r2SCAN+rVV10 run on orthorhombic calcium zirconium oxide finished: formation energy from the elements = -3.65 eV atom⁻¹ [lab value: formation enthalpy -1766.9 kJ/mol (perovskite, 298.15 K)]
r2SCAN meta-GGA run on BeZnS2 (space group Pmn21), (010) surface, 14.5 Å film finished: CBM depth below vacuum = 2.92 eV